We ran DFT (r2SCAN) on Ba2Pt2Au [Immm, #71] and found that its gold electric field gradient (Vzz) is -37.6 ×10²¹ V/m², its EFG asymmetry parameter η at the Au site is 0.80, its absolute value of the nuclear quadrupole coupling constant of gold is 497 MHz and its highest Au NQR frequency is 274 MHz.

We ran DFT (r2SCAN) on FeRh3Ir [P21/m] and found that its iridium electric field gradient (Vzz) is 3.74 ×10²¹ V/m², its EFG asymmetry parameter η at the Ir site is 0.52, its absolute value of the nuclear quadrupole coupling constant of iridium is 73.8 MHz and its highest Ir NQR frequency is 38.5 MHz.

We ran DFT (r2SCAN) on Fe6NiPt [Cmmm] and found that its platinum electric field gradient (Vzz) is 9.67 ×10²¹ V/m² and its EFG asymmetry parameter η at the Pt site is 0.58.

When ScCoIr2B2 [Cmmm] is calculated with DFT (r2SCAN), the boron electric field gradient (Vzz) is -0.31 ×10²¹ V/m², the EFG asymmetry parameter η at the B site is 0.21, the absolute value of the nuclear quadrupole coupling constant of boron is 0.305 MHz and the highest B NQR frequency is 0.154 MHz.

When Mg3TiPt2 [Fd-3m, #227] is calculated with DFT (r2SCAN), the platinum electric field gradient (Vzz) is -3.86 ×10²¹ V/m² and the EFG asymmetry parameter η at the Pt site is 0.00.

When Li2TiTaIr2Ga2 [P-4m2, #115] is calculated with DFT (r2SCAN), the iridium electric field gradient (Vzz) is 3.83 ×10²¹ V/m², the EFG asymmetry parameter η at the Ir site is 0.73 and the absolute value of the nuclear quadrupole coupling constant of iridium is 75.6 MHz.

We ran DFT (r2SCAN) on SrPdPtSn2 [P4/nmm] and found that its platinum electric field gradient (Vzz) is 6.15 ×10²¹ V/m² and its EFG asymmetry parameter η at the Pt site is 0.00.

When Y3MgAu2 [P4/mmm, #123] is calculated with DFT (r2SCAN), the gold electric field gradient (Vzz) is -5.77 ×10²¹ V/m² and the EFG asymmetry parameter η at the Au site is 0.00.

When Sr6IrPd [C2/m] is calculated with r2SCAN+rVV10, the iridium electric field gradient (Vzz) is 1.59 ×10²¹ V/m², the EFG asymmetry parameter η at the Ir site is 0.72, the absolute value of the nuclear quadrupole coupling constant of iridium is 31.5 MHz and the highest Ir NQR frequency is 17.0 MHz.

When ZrPtAl2 [Pnma, #62] is calculated with DFT (r2SCAN), the platinum electric field gradient (Vzz) is -7.03 ×10²¹ V/m² and the EFG asymmetry parameter η at the Pt site is 0.97.

We ran DFT (r2SCAN) on Ca3Au2Ga4 [C2/m, #12] and found that its gold electric field gradient (Vzz) is 43.6 ×10²¹ V/m², its EFG asymmetry parameter η at the Au site is 0.11, its absolute value of the nuclear quadrupole coupling constant of gold is 577 MHz and its highest Au NQR frequency is 289 MHz.

When Cu2AuF6 [C2/c, #15] is calculated with r2SCAN+U, the gold electric field gradient (Vzz) is -13.1 ×10²¹ V/m² and the EFG asymmetry parameter η at the Au site is 0.13.

We ran DFT (r2SCAN) on HfIrGa [P-62m] and found that its hafnium electric field gradient (Vzz) is -11.3 ×10²¹ V/m², its EFG asymmetry parameter η at the Hf site is 0.68, its absolute value of the nuclear quadrupole coupling constant of hafnium is 918 MHz and its highest Hf NQR frequency is 187 MHz.

We ran DFT (r2SCAN) on Sr2Pd3AuGe4 [P-4m2, #115] and found that its gold electric field gradient (Vzz) is 7.27 ×10²¹ V/m² and its EFG asymmetry parameter η at the Au site is 0.00.

When Sr2IrPdGa4 [Amm2] is calculated with DFT (r2SCAN), the iridium electric field gradient (Vzz) is 20.1 ×10²¹ V/m², the EFG asymmetry parameter η at the Ir site is 0.22, the absolute value of the nuclear quadrupole coupling constant of iridium is 397 MHz and the highest Ir NQR frequency is 200 MHz.

We ran DFT (r2SCAN) on V4AuGaN2 [P-6m2, #187] and found that its gold electric field gradient (Vzz) is -18.4 ×10²¹ V/m², its EFG asymmetry parameter η at the Au site is 0.00, its absolute value of the nuclear quadrupole coupling constant of gold is 244 MHz and its highest Au NQR frequency is 122 MHz.

We ran r2SCAN+U on SrFeOsO6 [P312, #149] and found that its osmium electric field gradient (Vzz) is -17.4 ×10²¹ V/m², its EFG asymmetry parameter η at the Os site is 0.00, its absolute value of the nuclear quadrupole coupling constant of osmium is 362 MHz and its highest Os NQR frequency is 181 MHz.

We ran r2SCAN+rVV10 on Na3AuCl6 [P21/c] and found that its gold electric field gradient (Vzz) is 3.77 ×10²¹ V/m², its EFG asymmetry parameter η at the Au site is 0.80, its absolute value of the nuclear quadrupole coupling constant of gold is 49.8 MHz and its highest Au NQR frequency is 27.4 MHz.

We ran DFT (r2SCAN) on BaIrO2 [Cmcm, #63] and found that its iridium electric field gradient (Vzz) is 10.4 ×10²¹ V/m² and its EFG asymmetry parameter η at the Ir site is 0.72.

We ran DFT (r2SCAN) on Ir2AuSi4 [R-3m] and found that its iridium electric field gradient (Vzz) is -5.20 ×10²¹ V/m², its EFG asymmetry parameter η at the Ir site is 0.00, its absolute value of the nuclear quadrupole coupling constant of iridium is 103 MHz, its highest Ir NQR frequency is 51.3 MHz, its gold electric field gradient (Vzz) is -31.9 ×10²¹ V/m² and its EFG asymmetry parameter η at the Au site is 0.00.

When La2Cu4AuGe3 [P-4m2, #115] is calculated with DFT (r2SCAN), the gold electric field gradient (Vzz) is 23.3 ×10²¹ V/m² and the EFG asymmetry parameter η at the Au site is 0.00.

When Hf5Mn4Pt [P4/mmm, #123] is calculated with DFT (r2SCAN), the platinum electric field gradient (Vzz) is -22.2 ×10²¹ V/m² and the EFG asymmetry parameter η at the Pt site is 0.00.

We ran DFT (r2SCAN) on GdPt3 [Pm-3m, #221] and found that its platinum electric field gradient (Vzz) is -10.8 ×10²¹ V/m² and its EFG asymmetry parameter η at the Pt site is 0.00.

When La8Ir3 [R-3, #148] is calculated with DFT (r2SCAN), the iridium electric field gradient (Vzz) is -20.7 ×10²¹ V/m², the EFG asymmetry parameter η at the Ir site is 0.38, the absolute value of the nuclear quadrupole coupling constant of iridium is 409 MHz and the highest Ir NQR frequency is 209 MHz.